| Crystal | Case | Functional | Remark | Result |
|---|---|---|---|---|
| low-density a-InGaZnO4 (ρ = 5.24 g/cm³) | Ga atom (bonded to 4 O; 3.65 Å from the defect) at interstitial H (charge -1; as H on metal; nearest metals Zn at 1.6 Å, Zn at 1.7 Å, Ga at 3.0 Å, In at 3.1 Å and Zn at 3.1 Å) | LAK on r²SCAN geometries | such values missed their lab check; a learned potential made the glass; usually not the lowest form at this charge; includes a lasting rearrangement of the glass; the sign means little, as η is near 1 | quadrupole coupling C_Q of ⁷¹Ga -12.9 MHz |
| amorphous In-Ga-Zn oxide (In:Ga:Zn = 1:4:1) | Ga atom (bonded to 5 O; 3.36 Å from the defect) at interstitial H (charge -1; as H on metal; nearest metals Ga at 1.5 Å, Zn at 1.7 Å, Ga at 2.9 Å, Ga at 3.3 Å and Ga at 3.4 Å) | LAK on r²SCAN geometries | such values missed their lab check; a learned potential made the glass; usually not the lowest form at this charge | quadrupole coupling C_Q of ⁷¹Ga 11.9 MHz |
| Ga2O3 (amorphous) | Ga atom (bonded to 5 O and 1 H; to 5 O without the defect; 1.74 Å from the defect) at an O vacancy holding one H (charge +1; as H on metal; the missing O was bonded to 3 Ga; nearest metals Ga at 1.7 Å, Ga at 1.9 Å, Ga at 2.1 Å, Ga at 3.3 Å and Ga at 3.4 Å) | r²SCAN | such values missed their lab check; a learned potential made the glass | quadrupole coupling C_Q of ⁷¹Ga -15.8 MHz; field-gradient asymmetry η 0.49 |
| amorphous phase of In-Ga-Zn-O with 2:3:1 cation stoichiometry | Ga atom (with a share of the trapped electrons; neighbours O at 1.83, 1.88 and 1.94 Å; nearest metal Ga at 2.48 Å; 1.69 Å from the defect) at an O vacancy (charge 0; the missing O was bonded to 1 In and 2 Ga; nearest metals Ga at 1.4 Å, Ga at 1.7 Å, In at 2.3 Å, Ga at 3.5 Å and Zn at 3.6 Å) | r²SCAN | such values missed their lab check; a learned potential made the glass | quadrupole coupling C_Q of ⁷¹Ga -20.8 MHz; field-gradient asymmetry η 0.52 |
| amorphous In-Ga-Zn oxide (In:Ga:Zn = 1:3:2) | Ga atom (bonded to 4 O; 3.67 Å from the defect) at an O vacancy (charge 0; the missing O was bonded to 3 Ga; nearest metals Ga at 1.4 Å, Ga at 1.6 Å, Ga at 3.3 Å, Zn at 3.3 Å and Zn at 3.3 Å) | LAK on r²SCAN geometries | such values missed their lab check; a learned potential made the glass; the sign means little, as η is near 1 | quadrupole coupling C_Q of ⁷¹Ga 7.6 MHz |
| amorphous phase of In-Ga-Zn-O with 1:2:1 cation stoichiometry | Ga atom (bonded to 4 O; 3.58 Å from the defect) at an O vacancy holding two H (charge 0; as two H on metals; the missing O was bonded to 1 Ga and 3 Zn; nearest metals Zn at 1.7 Å, Zn at 1.9 Å, Zn at 1.9 Å, Ga at 2.4 Å and In at 3.5 Å) | r²SCAN | such values missed their lab check; a learned potential made the glass; includes a lasting rearrangement of the glass | quadrupole coupling C_Q of ⁷¹Ga 15.5 MHz; field-gradient asymmetry η 0.38 |
| amorphous In-Ga oxide (In:Ga = 1:2) | Ga atom (bonded to 5 O; 2.44 Å from the defect) at an O vacancy holding two H (charge +2; as one H on metal and a hydroxyl; the missing O was bonded to 4 Ga; nearest metals Ga at 1.8 Å, Ga at 2.0 Å, Ga at 2.2 Å, Ga at 2.2 Å and Ga at 3.3 Å) | r²SCAN | such values missed their lab check; a learned potential made the glass | quadrupole coupling C_Q of ⁷¹Ga 18.5 MHz; field-gradient asymmetry η 0.39 |
| amorphous In-Ga oxide (In:Ga = 1:1) | Ga atom (bonded to 5 O; 3.87 Å from the defect) at an O vacancy holding two H (charge 0; as two H on metals; the missing O was bonded to 1 In and 2 Ga; nearest metals Ga at 1.9 Å, Ga at 2.0 Å, In at 2.2 Å, In at 3.2 Å and Ga at 3.2 Å) | LAK on r²SCAN geometries | such values missed their lab check; a learned potential made the glass | quadrupole coupling C_Q of ⁷¹Ga 33.5 MHz |